α-quartz SiO2 (P3221), F on O's site next to a vacancy of O, net spin 1 μB at charge 0 and 0 μB at charge -1, in a metastable form at charge -1
functional: r2SCAN
remark: such energies were too low in their lab check
vertical photoionization energy for electron emission from charge state -1: 2.66 eV
vertical optical emission energy, defect to valence band, charge -1 before capture: 3.95 eV

monoclinic HfO₂, vacancy on the O sublattice paired with a N dopant on an O site, first O site 3-coordinate by Hf, mean 2.08 Å, second O site 3-coordinate by Hf, mean 2.08 Å, spin-only moments 0 μB (charge +3) and 1 μB (charge +2), charge +3 in a higher-lying local minimum
functional: HSE06
remark: a lower electronic state was found; one charge is never the lowest (negative U); the host also self-traps holes; such energies were too low in their lab check
Franck-Condon photoionization energy for hole release from charge +3: 4.97 eV

AlN, Cl dopant on a N site, M_tot = 0 μ_B at q = 0, M_tot = 1 μ_B at q = -1
functional: HISS
remark: such values missed their lab check
vertical photoionization energy for electron emission from charge state -1: 1.53 eV
vertical optical emission energy, defect to valence band, charge -1 before capture: 5.09 eV

alpha-Al₂O₃, vacancy on the O sublattice paired with a Ge dopant on an Al site, M_tot = 0 μ_B at q = -1, M_tot = 1 μ_B at q = -2
functional: r2SCAN
remark: a lower electronic state was found; such energies were too low in their lab check
vertical photoionization energy for electron emission from charge state -2: 2.93 eV
vertical optical emission energy, defect to valence band, charge -2 before capture: 4.22 eV